Calculated properties

Formula; Symmetry; System; Method; Remark; Result
amorphous Al2O3 with 7.2 OH per nm²; -; reaction OH* + HexSH → C6H13S* + H2O (HexSH = hexanethiol), 1.11 nm² cell; r2SCAN+rVV10; "not checked against measurements; one patch of a glass that a learned potential made; the product isn't quite the equation's; the slab has a lower form"; ΔE_rxn (separated reactants → separated products) -0.14 eV
diamond (C); -; point defect Cd_C, in its lowest form at each charge; HSE06 hybrid DFT; -; "relaxation volume in charge state 0 14.9 Å³; strain derivative of the formation energy in charge state 0 under tensile biaxial strain in the (001) plane -770 meV/%; lowest slope of formation energy vs. tensile strain among defect orientations, uniaxial stress along [110], charge 0 -426 meV/%; rate of change of the formation energy with uniaxial-stress tensile strain along [110], q = 0, highest value over orientations -337 meV/%"
adsorbed SiI3CH3 on Si-terminated TaSi2(10-12); -; -; rev-vdW-DF2; this method missed its lab check; "adsorbate binding energy (negative = attractive) -0.67 eV; formation energy with CH4(g), SiH4(g), HI(g) and H2(g) as reference species -2.63 eV"
reaction RuCp2* → Ru(cyclo[CCHCHCHCH])(Cp)* + H* on Ru(0001) precovered with 3.8 NH per nm²; -; 1.59 nm² cell; optB88-vdW//rev-vdW-DF2; the same calculation in rev-vdW-DF2 missed its lab check on clean surfaces' barriers; ETS − EIS, with the adsorbed reactant as initial state 0.51 eV
Si-I; -; In_Si-C_i associate, charge -1, Cs symmetry, local vibrational mode: the highest of 3; PBEsol at r2SCAN's lattice; -; harmonic mode frequency ω (64-site supercell, Brillouin zone sampled at one point) 1085 cm⁻¹
am-Ga2O3; -; "Ga atom (bonded to 4 O and 1 H; to 6 O without the defect; 1.90 Å from the defect) at an O vacancy holding one H (charge -1; as H on metal; the missing O was bonded to 4 Ga; nearest metals Ga at 1.2 Å, Ga at 1.5 Å, Ga at 3.2 Å, Ga at 3.4 Å and Ga at 3.4 Å)"; LAK on r2SCAN geometries; "such values missed their lab check; a learned potential made the glass; metals trap two of the electrons, and in HSE06 such forms are almost never as stable as charge +1; the sign means little, as η is near 1"; ⁷¹Ga quadrupolar coupling constant C_Q -19.0 MHz
clean nickel (111) surface; -; ordered monolayer of the thiol C2H6S (R-SH → RS* + ½ H2, R = ethyl), 5.5 molecules per nm², 2 per cell; r2SCAN+rVV10 on rev-vdW-DF2 geometries; "not checked against measurements; uncertain by about 0.2 μB"; adsorption-induced change in the spin magnetic moment of the ferromagnetic slab -0.3 μB per molecule
gas-phase ligand exchange between IrF6 and Al(CH3)2Cl to form IrClF5 and Al(CH3)2F; -; -; ωB97X-D3(BJ); -; "ΔS_rxn at 298 K and 1 bar 18.4 J/(mol K); ZPE correction to ΔH_rxn -1.3 kJ mol⁻¹"
Hacac(ads) on Rh(111); -; Hacac: acetylacetone (enol); detailed balance with unit sticking on optB88-vdW//rev-vdW-DF2; the same calculation in rev-vdW-DF2 missed its lab check on binding energies; "log10 of the desorption rate constant in s⁻¹ at 200 °C 3.2; log10 of the desorption rate constant in s⁻¹ at 300 °C 6.0; log10 of the desorption rate constant in s⁻¹ at 400 °C 8.0"
gaseous BaF; -; name: barium monofluoride; ωB97M-V//ωB97X-D3(BJ); -; "Ba 6s contribution to the orbital occupied by the extra electron at the optimized anion geometry 86 %; added-electron orbital character not attributable to occupied free-atom shells (geometry-optimized anion) 13 %; root-mean-square (RMS) radius of the orbital occupied by the extra electron in the geometry-optimized anion 3.5 Å"
polar orthorhombic Hf0.5Zr0.5O2 (space group 29) with cation-site Dy at 12.5% and compensating O vacancies on 3.12% of the O sublattice; -; stress-free, one quasi-random Hf14Zr14Dy4O62 cell, lowest unconstrained path found for polarization reversal in 32 formula units; HSE06 on r2SCAN+rVV10 geometries; not checked against measurements; polarisation switching barrier 72.6 meV per formula unit
Sn substituting for one Si atom at a depth of 2.7 Å in Si-terminated IrSi(011); -; axes b < a < c; RPBE on rescaled rev-vdW-DF2 geometries; the same calculation in rev-vdW-DF2 missed its lab check on pure metals; substitution energy referenced to solid α-Sn and solid Si 1.55 eV
non-crystalline InGaZnO4 formed by cooling at 270 kelvin per picosecond; -; "Ga atom (bonded to 4 O; 2.58 Å from the defect) at interstitial H (charge -1; as a hydroxyl; nearest metals Zn at 2.5 Å, Ga at 2.6 Å, Zn at 2.6 Å, Ga at 2.8 Å and In at 2.8 Å)"; r2SCAN meta-GGA; "not checked against measurements; a learned potential made the glass; it may ionize in a larger cell; metals trap two of the electrons, and in HSE06 such forms are almost never as stable as charge +1; without the cell's charged background, about 0.2 eV higher per unit of positive charge; with the core hole its sign may differ"; "initial-state Ga 1s core-level shift (CLS) from the mean Ga binding energy in the defect-free film -0.42 eV; initial-state ΔBE(Ga 1s) vs. the same atom without the defect 0.07 eV"
Zr4Al3; #191; -; r2SCAN + Boltzmann transport; this method missed its lab check; "phonon-limited electrical resistivity along a at 295 K 29.8 uOhm cm; c-axis phonon-limited resistivity at 295 K 14.8 uOhm cm; orientationally averaged phonon-limited resistivity at 295 K 22.2 uOhm cm"
Sc-substituted GaN in the zinc blende structure, with a Sc cation site fraction of 16.7%; -; stress-free, one quasi-random Ga40Sc8N48 cell; r2SCAN+rVV10; -; "ECN of Ga 4.0; mean bond length at Ga sites 1.953 Å; ECN of Sc 4.0; mean bond length at Sc sites 2.065 Å; ECN of N 3.9; mean bond length at N sites 1.967 Å"
one Cu ad-atom on Cu(111), θ_S = 1/4; -; -; DFT (PBEsol); "the same calculation in r2SCAN+rVV10 missed its lab check on metal adatoms; the added element's arrangement is assumed"; adsorption energy referenced to the isolated gas-phase atom (negative if bound) -3.876 eV